DFT results

## NiGa2Te4 (space group P-3m1)
r²SCAN+rVV10 results
density ρ: 5.96 g/cm^3
decomposition energy (negative if stable): 34 meV atom⁻¹
cohesion energy: 3.31 eV per atom

## BaPd$_{2}$In (space group Pmmn)
r2SCAN results
density ρ: 7.45 g/cm^3
decomposition energy (negative if stable): -15 meV atom⁻¹
cohesion energy: 3.86 eV per atom
total density of states (TDOS) at E$_{F}$: 0.34 per eV per atom

## Sc$_{3}$AlTiGe$_{3}$O$_{14}$ (space group Cm), spin-restricted
r2SCAN results
density ρ: 4.90 g/cm^3
cohesion energy: 6.08 eV per atom

## ErCuAs$_{2}$ (space group P4/nmm)
r2SCAN results
density ρ: 8.67 g/cm^3
decomposition energy (negative if stable): -20 meV atom⁻¹
total density of states (TDOS) at E$_{F}$: 0.19 per eV per atom